formula  space group  theory  result
tetragonal VCrRh2  P4/mmm  r²SCAN  V 3d contribution to N(EF) in states per eV per V atom 1.17; Cr 3d contribution to N(EF) in states per eV per Cr atom 0.61; Rh 4d contribution to N(EF) in states per eV per Rh atom 0.32
tetragonal Ti2Ni2Sn  P4_2/mnm  r²SCAN  Ti 3d contribution to N(EF) in states per eV per Ti atom 0.71; Ni 3d contribution to N(EF) in states per eV per Ni atom 0.24; Sn 5s contribution to N(EF) in states per eV per Sn atom 0.011; Sn 5p contribution to N(EF) in states per eV per Sn atom 0.13
monoclinic La3RuCu  C2/m  r²SCAN  La 5d contribution to N(EF) in states per eV per La atom 0.76; La 4f contribution to N(EF) in states per eV per La atom 0.061; Ru 4d contribution to N(EF) in states per eV per Ru atom 0.29; Cu 3d contribution to N(EF) in states per eV per Cu atom 0.071
orthorhombic Co3Pt  Pmm2  r²SCAN  Co 3d contribution to N(EF) in states per eV per Co atom 0.67; Pt 5d contribution to N(EF) in states per eV per Pt atom 0.28
orthorhombic HfZrPt  Pnma  r²SCAN  Hf 5d contribution to N(EF) in states per eV per Hf atom 0.43; Zr 4d contribution to N(EF) in states per eV per Zr atom 1.09; Pt 5d contribution to N(EF) in states per eV per Pt atom 0.19
La5YAu6  Immm  r²SCAN  La 5d contribution to N(EF) in states per eV per La atom 0.97; La 4f contribution to N(EF) in states per eV per La atom 0.13; Y 4d contribution to N(EF) in states per eV per Y atom 0.65; Au 5d contribution to N(EF) in states per eV per Au atom 0.084
V3N2  R-3c  r²SCAN  V 3d contribution to N(EF) in states per eV per V atom 1.08; N 2p contribution to N(EF) in states per eV per N atom 0.079
SrAl3Ge3  R-3  r²SCAN  Sr 4d contribution to N(EF) in states per eV per Sr atom 0.13; Al 3p contribution to N(EF) in states per eV per Al atom 0.10; Ge 4s contribution to N(EF) in states per eV per Ge atom 0.012; Ge 4p contribution to N(EF) in states per eV per Ge atom 0.55